AgIBr₂ [C2/m] was studied in HISS+SOC, where its theoretical band gap equals 1.78 eV.
Within r²SCAN+rVV10, neutral antisite ruthenium on the rhodium sublattice (RuRh) in RuRh₄ [C2/m] (30-atom cell) is found to have a density of states within about 0.4 eV of the Fermi level of 1.140 states/eV per atom.
Within PBEsol, the (110) surface of CeN [Fm-3m] (7.1 Å film) is found to have a density of states within about 0.2 eV of the Fermi level of 2.384 states/eV per atom.
Within r²SCAN+rVV10, the (100) surface of rammelsbergite (nickel diarsenide) [Pnnm] (7.1 Å film) is found to have a density of states within about 0.2 eV of the Fermi level of 0.468 states/eV per atom.
FeCo₂Pt₃Ni₂ [P4mm] was studied in SevenNet-0 (machine-learned potential) (remark: without LO-TO splitting), where its highest zone-center phonon frequency equals 256 cm⁻¹.
A neutral gallium interstitial (Gaᵢ) in Ba₂Pt₆GaAs [R-3m] (30-atom cell, from the pure elements) was studied in PBEsol, where its formation energy equals 0.47 eV.
A lutetium-for-tin substitution (LuSn) (10-fold site) in Pt₂Sn₃ [P6₃/mmc] (4.17% Lu) was studied in r²SCAN+SOC, where its density of states within about 0.4 eV of the Fermi level equals 0.308 states/eV per atom.
Ge₂SbS₃ [P-1] was studied in LDA, where its density of states within about 0.4 eV of the Fermi level equals 0.201 states/eV per atom.
Within AK13, CdMg2S2Se [Cm] is found to have a mean electron effective mass of 0.38 electron masses.
Within r2SCAN, Cd substituting for Ag (site 2 of 2) in Mg4Ag3Ga [P4/mmm] (1 in 12) is found to have a mean distance from the doped site to its 8 nearest neighbours of 2.932 Å and a change in volume per atom of 0.912 %.
Within HSE06, the (100) YAgSnTe₃ surface [P2₁/m] (8.5 Å film) is found to have a theoretical band gap of 1.04 eV.
Ti₂W₂CoPt₃Si₈ [C2/m] was studied in PET-OMat-S (machine-learned potential), where its formation energy equals -0.39 eV per atom.
the (110) Ti₂WNi surface [P4/mmm] (4.4 Å film) was studied in r2SCAN, where its work function equals 4.33 eV.
Within HISS, the (110) surface of Ti4RhAg [P4/mmm] (4.2 Å film) is found to have a theoretical band gap of 0.00 eV.
A phosphorus-for-nitrogen substitution (PN) in Li₈N₂Te [I4₁md] (1 in 8) was studied in HSEsol, where its theoretical widest gap near the Fermi level equals 2.968 eV and its theoretical gap between filled and empty levels equals 2.968 eV.
HfTi₂C₂ [R-3m] was studied in SevenNet-l3i5 (machine-learned potential), where its formation energy equals -0.81 eV per atom.
Sc4PdNi2Zn [R-3m] was studied in r2SCAN, where its density of states within about 0.4 eV of the Fermi level equals 0.680 states/eV per atom.
Within PBEsol, a nitrogen-for-oxygen substitution (NO) (site 3 of 3) in Sr₂Ir₃O₈ [C2/m] (1 in 16) is found to have a substitution energy of 2.55 eV.
Within PBEsol, neutral antisite iridium on the plutonium sublattice (IrPu) in PuIr₂ [Fd-3m] (24-atom cell) is found to have a largest spin moment on one atom of 4.647 μB.
HgZnSTe [P-4m2] was studied in SevenNet-0 (machine-learned potential), where its bulk modulus equals 45 GPa.
Neutral antisite scandium on the barium sublattice (ScBa) in Ba₂ScTaO₆ [Amm2] (30-atom cell, from the pure elements) was studied in MACE-MPA-0 (machine-learned potential), where its formation energy equals -0.01 eV.
the (0001) ScTi₃In₃ surface [P6₃/m] (11.7 Å film) was studied in HISS, where its work function equals 4.09 eV.
The neutral tellurium vacancy (Vac_Te) (site 4 of 5) in Mo₃VS₃Te₅ [P1] (24-atom cell, from the pure elements) was studied in r2SCAN (remark: doubtful: it includes the strain energy of another functional's geometry), where its formation energy equals 1.65 eV.
Within r2SCAN, In₂SnSiO₆ [P31m] is found to have a mean electron effective mass of 0.26 electron masses.
Within HSE06, the (10-10) Rb₂NaRhBr₆ surface [P-3m1] (12.7 Å film) is found to have a theoretical smallest direct gap of 3.236 eV.
Within MACE-MPA-0 (machine-learned potential), CaNi₄Ge₆ [I-42m] is found to have a volume of 16.1 Å³ per atom.
TiAuCuIn [F-43m] was studied in MACE-MPA-0 (machine-learned potential), where its bulk modulus equals 120 GPa.
Zn substituting for Al in Al2Te3 [I41md] (1 in 12) was studied in r2SCAN, where its lattice constant a equals 7.708 Å, its lattice constant c equals 12.03 Å, its mean distance from the doped site to its 4 nearest neighbours equals 2.678 Å and its change in volume per atom equals -0.555 %.
The neutral nitrogen vacancy (VN) in antiperovskite Co₃PdN (40-atom cell) was studied in r2SCAN, where its mean outward shift of the defect site's first shell of neighbours equals -0.129 Å and its largest shift of a host atom equals 0.129 Å.
Within r2SCAN, the (11-20) Mn₂Fe₅Co surface [P-6m2] (4.9 Å film) (remark: doubtful) is found to have a surface energy of 1.78 J/m².
Ga2ScIn3N6 [P1] was studied in r2SCAN, where its volume equals 14.0 Å³ per atom.
Ag2In2STeSe2 [C2] was studied in PBEsol, where its volume equals 27.6 Å³ per atom.